| crystal | system | theory | remark | shortest edge of the pseudocubic cell [Å] | middle edge of the pseudocubic cell [Å] | longest edge of the pseudocubic cell [Å] |
|---|---|---|---|---|---|---|
| vacancy-compensated Ga-doped Hf0.5Zr0.5O2 (monoclinic, P21/c) with 12.5% Ga on cation sites and 3.12% vacancies on O sites | clamped to the polar phase's (001) plane at +2% biaxial strain, in its own lowest orientation, one quasi-random Hf14Zr14Ga4O62 cell | PBEsol | not checked against measurements | 5.096 | 5.114 | 5.349 |
| Cr-doped, O-deficient tetragonal HfO2 (P42/nmc) with Cr on 18.8% of cation sites and compensating vacancies on 4.69% of O sites | stress-free, one quasi-random Hf26Cr6O61 cell | r²SCAN+rVV10 | not checked against measurements; the tetragonal cell is distorted, and is tetragonal only on average | 5.017 | 5.023 | 5.086 |